Computed values

Crystal & Case & Theory & Remark & Result \\
\hline
pristine Cu(111) & tricarbonyl(trimethylenemethane)ruthenium adsorbed on a full inhibitor layer of p-toluidine (bound by toluidine → C7H8N* + ½ H2; 4.0 per nm²), 1.48 nm² supercell & r2SCAN+rVV10 & not checked against measurements & energy change on adsorption of the intact molecule (negative if bound) -0.43 eV \\
bare W(110) & reaction SiH3(NSi2H6) → SiH3(NSi2H6)* (between the inhibitors) at a full inhibitor layer of aniline (bound by aniline → C6H6N* + ½ H2; 2.7 per nm²), 1.48 nm² cell, gas at 10 Pa & transition-state theory on optB88-vdW//r2SCAN+rVV10 & not checked against measurements; from a constrained structure, not a true saddle; the inhibitors move aside, over an unknown barrier; the top may be a constrained point on the way into the layer; with estimated vibrations & log10 of the net rate per site in s⁻¹ at 150 °C, ignoring competing reactions 3.7; log10 of the net rate per site in s⁻¹ at 250 °C, ignoring competing reactions -0.1; log10 of the net rate per site in s⁻¹ at 350 °C, ignoring competing reactions -2.9 \\
pristine Ru(10-10) & reaction MoF6 → MoF5* + F*, 0.92 nm² supercell & r2SCAN+rVV10 & r2SCAN+rVV10's magnetism here may be an artefact & transition-state Bader charge of the reacting Mo atom 2.26 e; transition-state Bader charge of the reacting F atom -0.60 e \\
a-WO$_3$ surface (4.1 OH nm⁻²) representing the native oxide of tungsten & H2 adsorbed on a full inhibitor layer of trimethoxy(propyl)silane (bound by Si(nPr)(OMe)3 + H* → SiC5H13O2* + CH4O; 2.0 per nm²), 1.46 nm² surface unit cell, gas-phase pressure of 10 Pa & transition-state theory on HSE06-D3(BJ)//r2SCAN+rVV10 & r2SCAN+rVV10 missed its lab check on layers' densities and losses; one patch of a glass that a learned potential made & log10 of the fractional coverage of physisorbed or chemisorbed intact molecules in equilibrium with the gas at 250 °C, not counting reactions -7.6 \\
Si(100)-(2×1), with one H on each dimer atom, carrying the product of Mo(C6H6)2 → Mo(C6H6)* + C6H6 & H2 adsorbed, 1.18 nm² supercell & transition-state theory on optB88-vdW//r2SCAN+rVV10 & not checked against measurements; a bond of the adsorbed molecule is much longer than in the gas; the precursor's own reaction is doubtful & Arrhenius activation energy of molecular desorption at 250 °C 0.57 eV; log10 of the molecular desorption rate constant in s⁻¹ at 150 °C 8.7; log10 of the molecular desorption rate constant in s⁻¹ at 250 °C 10.0; log10 of the molecular desorption rate constant in s⁻¹ at 350 °C 10.9; log10 of the molecular desorption rate constant in s⁻¹ at 450 °C 11.6 \\
bare C54-TiSi$_2$(001) slab & reaction Hf(NMe2)4 → C8H23HfN4* + H* (by C-H scission; Hf(NMe2)4 = tetrakis(dimethylamido)hafnium) at a full inhibitor layer of pyridine (bound by pyridine → C5H4N* + H*; 3.8 per nm²), 1.57 nm² surface unit cell, gas-phase pressure of 10 Pa & transition-state theory on optB88-vdW//r2SCAN+rVV10 & not checked against measurements; assumes that the H is carried off; the slab has a lower form; with estimated vibrations & log10 of the net rate per site in s⁻¹ at 150 °C, ignoring competing reactions -23.8; log10 of the net rate per site in s⁻¹ at 250 °C, ignoring competing reactions -20.6; log10 of the net rate per site in s⁻¹ at 350 °C, ignoring competing reactions -18.5 \\
TiN(111) surface with 1 ML of NH at the lattice positions of the next N layer & tricarbonyl(2,3-dimethylbutadiene)ruthenium adsorbed, 0.93 nm² supercell & RPBE//r2SCAN+rVV10 & not checked against measurements & energy change on adsorption of the intact molecule (negative if bound) 0.35 eV \\
a-SiO$_2$ (4.1 OH/nm²) & reaction AlH3(NMe3) → AlH3* + NMe3 (AlH3(NMe3) = trihydrido(trimethylamine)aluminium) at a full inhibitor layer of (dimethylamino)trimethylsilane (bound by SiMe3(NMe2) + H* → SiC3H9* + C2H7N; 2.8 per nm²), 1.45 nm² supercell & rev-vdW-DF2//r2SCAN+rVV10 & not checked against measurements; from a constrained structure, not a true saddle; one patch of a glass that a learned potential made; the products lie above the transition state; the slab has a lower form & E$_{TS}$ relative to the separated reactants 0.17 eV; TS energy on the inhibited surface relative to that on the uninhibited surface, each at its best site 0.41 eV \\
pristine Mo(110) & reaction AlCl3 → AlCl3* (between the inhibitors) at a full inhibitor layer of butanethiol (bound by BuSH → C4H9S* + ½ H2; 5.9 per nm²), less one molecule per cell,, 1.54 nm² supercell & optB88-vdW//r2SCAN+rVV10 & not checked against measurements & adsorbed-product state energy with respect to the isolated reactants -1.85 eV \\
aminated m-HfO$_2$(001) with 3.8 bridging NH$_2$/nm² and 3.8 bridging OH/nm² & reaction O-H* + MoF6 → O-MoF5* + HF, 1.06 nm² supercell & r2SCAN+rVV10 & this method missed its lab check on barriers; a lower path may exist; includes a surface proton's move; the slab has a lower form & surface reaction barrier starting from the adsorbed state 0.87 eV \\
OH-functionalized 4H-SiC(0001) with one group on each top-layer Si atom & reaction O-H* + HfCp(NMe2)3 → O-Hf(NMe2)3* + CpH (HfCp(NMe2)3 = (cyclopentadienyl)tris(dimethylamido)hafnium), 0.98 nm² surface unit cell, gas-phase pressure of 10 Pa & transition-state theory on rev-vdW-DF2//r2SCAN+rVV10 & this method missed its lab check on sticking probabilities; on the hexagonally stacked one of this polytype's two terraces; other bonds change too; the saddle may be that of another motion; with estimated vibrations & log10 of the net rate per site in s⁻¹ at 150 °C, ignoring competing reactions -19.3; log10 of the net rate per site in s⁻¹ at 250 °C, ignoring competing reactions -16.3; log10 of the net rate per site in s⁻¹ at 350 °C, ignoring competing reactions -14.3; log10 of the net rate per site in s⁻¹ at 450 °C, ignoring competing reactions -12.8 \\
β-Si3N4(0001) with 6.0 OH and 6.0 NH per nm², carrying the product of O-H* + MoCp2H2 → O-MoH(C5H5)2* + H2 & H2 adsorbed, 1.50 nm² cell, gas at 10 Pa & transition-state theory on optB88-vdW//r2SCAN+rVV10 & not checked against measurements; the slab has a lower form & log10 of the fractional coverage of physisorbed or chemisorbed intact molecules in equilibrium with the gas at 250 °C, not counting reactions -7.2 \\
amorphous MoO3 with 4.1 OH per nm² (a model of molybdenum's native oxide) & MoCl5 adsorbed on a full inhibitor layer of butylphosphonic acid (bound by BuPO3H2 + OH* → PC4H10O3* + H2O; 3.4 per nm²), 1.46 nm² cell & r2SCAN+rVV10 & one patch of a glass that a learned potential made & d(Mo_mol···O_inh), shortest 2.15 Å; height of the precursor's Mo relative to the undisturbed layer's topmost non-H atom -1.1 Å; Bader charge of the adsorbate -0.14 e \\
bare Pt(111) & reaction MoCl5 → MoCl4* + Cl* at a full inhibitor layer of pyridine (bound by pyridine → C5H4N* + ½ H2; 4.2 per nm²), less one molecule per cell,, 1.67 nm² cell & r2SCAN+rVV10 & an unconfirmed saddle; the inhibitors move aside, over an unknown barrier & reacting Mo···Cl separation at the transition state 3.39 Å; reacting Mo···Pt separation at the transition state 3.15 Å; reacting Cl···Pt separation at the transition state 3.49 Å \\
clean (110) surface of NiAl & bis(ethylcyclopentadienyl)ruthenium adsorbed on a full inhibitor layer of aniline (bound by aniline → C6H6N* + ½ H2; 4.3 per nm²), less one molecule per cell,, 0.92 nm² supercell & optB88-vdW//r2SCAN+rVV10 & not checked against measurements; crowded by its periodic images & energy change on adsorption of the intact molecule (negative if bound) -1.08 eV \\